Computed values

Formula; Space group; System; Method; Volume [Å^3/atom]
Cs8(SH)3(SeH)3S·H2O; Pm; NM calculation; r²SCAN+rVV10; 25.5